DFT results

Within GGA-PBEsol, polar Pca2₁ Hf0.5Zr0.5O2 with cation-site fractions of 12.5% In and 12.5% Ta (fully relaxed, single Hf12Zr12In4Ta4O64 SQS) (remark: not checked against measurements) is found to have a Hill-averaged bulk modulus of 193 GPa and a shear modulus G (VRH) of 100 GPa.
Within HSE, Pca2_1 HfO2:(Al,Ti) with 12.5% Al and 6.25% Ti on the cation sublattice and 3.12% charge-compensating V_O on the O sublattice (fully relaxed, single Hf26Al4Ti2O62 SQS) (remark: not checked against measurements; the polar phase is strongly distorted; uncertain, as one strain is very soft) is found to have a Hill-averaged bulk modulus of 138 GPa and a shear modulus G (VRH) of 60 GPa.